First-principles data

Q: What does transition-state theory on r2SCAN+rVV10 give for bis(ethylcyclopentadienyl)ruthenium adsorbed on a full inhibitor layer of 3-hexyne (bound by hexyne → C6H9* + ½ H2; 2.8 per nm²), less one molecule per cell, on TiN (100), bare (1.78 nm² slab cell, gas phase at 10 Pa) (remark: not checked against measurements; its electronic state is in doubt; with estimated vibrations)?
A: The log10 of the fractional coverage of physisorbed or chemisorbed intact molecules in equilibrium with the gas at 250 °C, not counting reactions is -5.0.

Q: What does r²SCAN give for an Ag interstitial defect in quartz (SiO<sub>2</sub>) [P3<sub>2</sub>21, no. 154] (total magnetization (μB): 1 for q = 0, 0 for q = -1, metastable minimum for q = 0) (remark: one charge is never the lowest (negative U); this method missed its lab check)?
A: The trap level E<sub>t</sub> − E<sub>v</sub> (0/−) is 3.08 eV and the trap depth E<sub>c</sub> − E<sub>t</sub> (0/−) is 3.53 eV.

Task: estimate the r²SCAN result for an In atom (bonded to 5 O; 2.54 Å from the defect) at interstitial H (charge +1; as a hydroxyl; nearest metals Zn at 2.5 Å, In at 2.5 Å, Zn at 2.8 Å, In at 2.8 Å and Zn at 2.8 Å) in amorphous InGaZnO_x (In/Ga/Zn molar ratio 1/3/6) (remark: such values missed their lab check, which had only other elements; a learned potential made the glass).
Answer: ¹¹⁵In NMR quadrupolar coupling parameter C_Q 232 MHz and asymmetry parameter η of the electric field gradient tensor 0.21

Q: What does r²SCAN give for the N–P complex (N<sub>O</sub>–P<sub>Si</sub>) in hafnon (HfSiO<sub>4</sub>) (charge -2, Cs symmetry, local vibrational mode: the 2nd highest of 3, in a phonon gap)?
A: The fraction of the mode's kinetic energy on an O atom 1.63 Å from the defect's P (larger fraction of 2 such atoms) is 0.29, the fraction of the mode's kinetic energy on an O atom 1.63 Å from the defect's P (smaller fraction of 2 such atoms) is 0.29, the fraction of the mode's kinetic energy localized on the defect's P atom is 0.26 and the inclination to the c axis of the motion of the phosphorus atom in the defect is 90 °.

Task: estimate the RPBE//rev-vdW-DF2 result for CH<sub>3</sub>NH surface species on a Mo<sub>3</sub>Si(110) slab with silicon termination (remark: the same calculation in rev-vdW-DF2 missed its lab check).
Answer: reaction energy to form it from the gases CH<sub>4</sub>, NH<sub>3</sub> and H<sub>2</sub> 0.75 eV

Q: What does r2SCAN+rVV10//rev-vdW-DF2 give for the reaction RhCl(PF3)2* + H* → Rh(PF3)2* + HCl* on the Al/Rh-terminated RhAl(110) surface (remark: the same calculation in rev-vdW-DF2 missed its lab check; only an estimate, as no saddle converged; the top lies below the separated reactants or products)?
A: The activation barrier from reactants adsorbed at infinite separation is 0.64 eV.

Q: What does HSE06 on r2SCAN geometries give for an In atom (bonded to 6 O at 2.07 to 2.45 Å) in InGaZnO<sub>4</sub> (amorphous, quench rate = 270 K/ps) (defect-free, melt-quenched sample 1) (remark: such values missed their lab check, which had only other elements; a learned potential made the glass; the sign means little, as η is near 1)?
A: The ¹¹⁵In NMR quadrupolar coupling parameter C_Q is -200 MHz.

Task: estimate the optB88-vdW//rev-vdW-DF2 result for a (1 0 3) slab of VAl<sub>3</sub> [I4/mmm, no. 139] (outer planes as cut: V/Al/Al/Al at depths of 0.0/0.6/1.1/1.7 Å, axes: 3.8 × 3.8 × 8.3 Å) (remark: not checked against measurements).
Answer: work function Φ 3.92 eV

Q: What does r2SCAN ΔSCF on r2SCAN+rVV10 geometries give for a Cl atom (bonded to 3 Ru of the surface) of the adsorbed product of the step TiCl4 → TiCl3* + Cl* on Ru(0001)-p(2×2)-O (θ = 1/4, hcp sites) (adsorbed at an areal density of 0.99/nm²) (remark: its lab check passed, but had no case like this; the product may have lower forms)?
A: The E<sub>B</sub>(Cl 2p3/2) (E<sub>F</sub> = 0, calibrated to one experimental line) is 198.58 eV.

Q: What does HSE06 give for S at a substitutional site in diamond (C) (chemical potentials referenced to the elemental phases) (remark: not checked against measurements)?
A: The ΔH<sub>f</sub> (E<sub>F</sub> = E<sub>VBM</sub> + E<sub>g</sub>/2) is 9.92 eV, the energetically most favorable charge state, Fermi level halfway between VBM and CBM is 1 e, the defect formation energy of the +2 charge state for E<sub>F</sub> at the valence band edge is 4.74 eV, the defect formation energy of the +1 charge state for E<sub>F</sub> at the valence band edge is 7.28 eV, the defect formation energy of the 0 charge state for E<sub>F</sub> at the valence band edge is 10.90 eV and the defect formation energy of the -1 charge state for E<sub>F</sub> at the valence band edge is 16.04 eV.

Task: estimate the LAK on r2SCAN geometries result for a Zn atom (neighbours O at 1.93, 1.94 and 1.99 Å; H at 1.72 and 1.90 Å; nearest metal Ga at 2.91 Å; 1.72 Å from the defect) at an O vacancy holding two H (charge 0; as two H on metals; the missing O was bonded to 2 In and 2 Zn; nearest metals Zn at 1.8 Å, In at 2.2 Å, In at 2.4 Å, Zn at 3.0 Å and Ga at 3.4 Å) in amorphous InGaZnO_x (In/Ga/Zn molar ratio 1/1/2) (remark: such values missed their lab check; a learned potential made the glass).
Answer: ⁶⁷Zn quadrupolar coupling constant C_Q 15.0 MHz and asymmetry parameter η of the electric field gradient tensor 0.47

Q: What does rev-vdW-DF2 give for CHOH(ads) on nitrogen-terminated ε-TaN(10-11) (remark: some starts fell apart, so it may be short-lived)?
A: The net Bader charge of the adsorbate is -0.87 e, the adsorption-induced work function change at a coverage of one adsorbate per 1.12 nm² is -0.05 eV and the highest harmonic vibrational frequency of the adsorbate is 3504 cm^-1.

Task: estimate the DD-r2SCAN result for a Ta interstitial defect in 4H-SiC (total magnetic moment 0 μB for q = +1 and 1 μB for q = 0) (remark: a lower electronic state was found; such values missed their lab check).
Answer: E<sub>rel</sub> (q = +1, from the q = 0 geometry) 0.58 eV, electron–phonon coupling strength (Huang–Rhys factor) in charge state +1, from the geometry of charge state 0 22, effective phonon energy ħΩ in charge state +1, along the +1/0 configuration coordinate 23 meV, E<sub>rel</sub> (q = 0, from the q = +1 geometry) 0.49 eV, electron–phonon coupling strength (Huang–Rhys factor) in charge state 0, from the geometry of charge state +1 13 and effective phonon energy ħΩ in charge state 0, along the +1/0 configuration coordinate 34 meV

Q: What does LAK + Landauer transport give for the fcc Cu(111) / bcc W(110) junction (stack order bottom → top, 9:7 coincidence-lattice match, strained by at most 1.3%, twist angle 7° between consecutive crystals' close-packed rows) (remark: the same calculation in r2SCAN missed its lab check; an idealized interface)?
A: The areal resistance is 4.10 fΩ m², the R̄ (incident from bottom Cu) is 83.0 %, the mean electron reflectance for downward incidence from the upper W is 72.5 % and the conductance per area from the Landauer formula is 0.1898 ×10¹⁵ S/m².

Q: What does PBEsol (partly with r2SCAN force constants) + T-matrix and Boltzmann transport give for interstitial Fe in β-Ga2O3 [C2/m] (charge +1, 3 unpaired electrons, no free-carrier scattering, 1e20 defects/cm³, averaged over directions) (remark: the same calculation in r2SCAN missed its lab check on dopants that give free carriers; the defect's scattering is probably a little low; leaves out scattering by the defect's spin or reorientation; rough, as an atom is too loosely held to be harmonic)?
A: The 200 K lattice thermal conductivity is 18.6 W/m·K, the 400 K lattice thermal conductivity is 9.85 W/m·K and the 600 K lattice thermal conductivity is 6.81 W/m·K.

Task: estimate the CCSD(T)//ωB97X-D3(BJ) result for the gas-phase dissociative electron attachment e⁻ + CF3C≡CF → CF3CC⁻ + F (parent molecule: tetrafluoropropyne) (remark: not checked against measurements).
Answer: 0 K thermochemical threshold energy 1.59 eV